DFT results

La-incorporated HfO2/SiO2 on Si(001), Si dangling bond (backed by two Si and one O) with added F (charge 0; 0.1 Å into the amorphous SiO2 from the Si/SiO2 interface at the channel's upper face; nearest its centre are Si at 0.8 Å, F at 0.8 Å and O at 2.0 Å) in a stack
functional: PBEsol on HSE06 geometries
remark: atoms' shifts narrowly missed their lab check; one small model of the interface
defect-induced initial-state Si 2p binding-energy shift averaged over 2 atoms 4.1 Å from the defect center: 0.01 eV
defect-induced initial-state Si 2p binding-energy shift averaged over 2 atoms 4.3 Å from the defect center: 0.02 eV
initial-state O 1s XPS shift produced by the defect at a single atomic site 4.7 Å from its center: -0.01 eV

SiO2/Si3N4, O vacancy (charge -1; spin moment 1 μB; 0.4 Å into the amorphous SiO2 from the interface; nearest its centre are Si at 1.4 Å, Si at 1.5 Å and O at 2.2 Å) in a stack
functional: PBEsol on HSE06 geometries
remark: atoms' shifts narrowly missed their lab check; one small model of the interface; the carrier is trapped on other atoms nearby
initial-state Si 2p XPS shift produced by the defect at a single atomic site 1.4 Å from its center: -0.84 eV
initial-state Si 2p XPS shift produced by the defect at a single atomic site 1.5 Å from its center: -0.82 eV
initial-state O 1s XPS shift produced by the defect at a single atomic site 2.2 Å from its center: -0.42 eV
initial-state O 1s XPS shift produced by the defect at a single atomic site 2.4 Å from its center: -0.50 eV
initial-state O 1s XPS shift produced by the defect at a single atomic site 2.5 Å from its center: -0.66 eV
initial-state O 1s XPS shift produced by the defect at a single atomic site 2.6 Å from its center: -0.72 eV

SiO2 on 4H-SiC(1-100), interstitial C (charge -1; spin moment 1 μB; 1.2 Å into the amorphous SiO2 from the interface; nearest its centre are C at 0.0 Å, O at 1.3 Å and O at 1.3 Å) in a stack
functional: PBEsol on HSE06 geometries
remark: atoms' shifts narrowly missed their lab check; one small model of the interface
initial-state Si 2p XPS shift produced by the defect at a single atomic site 2.8 Å from its center: -0.25 eV
initial-state O 1s XPS shift produced by the defect at a single atomic site 2.9 Å from its center: -0.15 eV
initial-state O 1s XPS shift produced by the defect at a single atomic site 3.2 Å from its center: -0.14 eV
initial-state C 1s XPS shift produced by the defect at a single atomic site 3.3 Å from its center: -0.28 eV
initial-state O 1s XPS shift produced by the defect at a single atomic site 3.3 Å from its center: -0.32 eV
initial-state O 1s XPS shift produced by the defect at a single atomic site 3.4 Å from its center: -0.87 eV